DFT results

compound  case  method  result
the first intermediate in the aqueous cleavage of the Si-O bond of Si(OH)F2-OSiH3 (a cluster model of SiO2) by NH2O⁻  3 further explicit waters, etchant at 1 mol/L, associative path; at this point: adduct  ωB97M-V/SMD//B3LYP-D4  Si-O Wiberg bond order (bond to the leaving group) 0.68; intrinsic atomic orbital (IAO) charge on the Si center 1.93 e; IAO charge q(O) of the leaving atom -1.02 e
SiF₃-OSi(OSiH₃)₃ cluster model of SiO₂ at the second transition state of silicon–oxygen bond scission by HF₂⁻ in aqueous medium  3 further explicit waters, etchant at 1 mol/L, associative path; at this point: Si-F forms and H transfer  ωB97M-V/SMD//B3LYP-D4  Si-O Wiberg bond order (bond to the leaving group) 0.61; intrinsic atomic orbital (IAO) charge on the Si center 2.03 e; IAO charge q(O) of the leaving atom -1.00 e; Wiberg bond order (WBO) of the forming silicon–fluorine bond 0.06